At the r²SCAN shifted to the HSE06 gap level, rhombohedral Na$_{2}$Ca(CO$_{3}$)$_{2}$ (R$\bar{3}$, #148) shows a refractive index at long wavelengths of 1.56, an electronic permittivity of 2.43, a refractive index at 589 nm of 1.57, a birefringence at long wavelengths of 0.142, a birefringence at 589 nm of 0.149 and a Abbe number of 65. In the lab, Na2Ca(CO3)2 (natrofairchildite) shows a refractive index of 1.459 (single crystal, at 589 nm, along c).